r2SCAN predicts that AgAu4 [R-3m] (remark: doubtful: it includes the strain energy of another functional's geometry) has an energy of formation of -0.03 eV per atom.
PBE+rVV10L predicts that ZrNi2 [Fd-3m] has a density of states within about 0.2 eV of the Fermi level of 1.032 states/eV per atom.
PBEsol predicts that BaK2GeO4 [I-4] (external pressure of 6 GPa) has a hole mass (harmonic mean over directions) of 2.076 m_e.
r2SCAN gives Ga6AlN7 [C2/m] (+0.5% biaxial strain in the (100) plane) an energy relative to the unstrained cell of 0.609 meV/atom and a mean in-plane stress, positive in tension of 2.085 GPa.